## NaBi2FeS5 in Cccm
r2SCAN meta-GGA results
atomic volume: 24.2 Å3/atom

## orthorhombic molybdenum ruthenium boride (MoRuB4) in Pmmn
r2SCAN meta-GGA results
atomic volume: 9.1 Å3/atom

## monoclinic iron palladium fluoride (FePdF6) in C2/c
r²SCAN+U results
atomic volume: 18.2 Å3/atom

## Fe5SiB2 in I4/mcm
r2SCAN meta-GGA results
atomic volume: 9.9 Å3/atom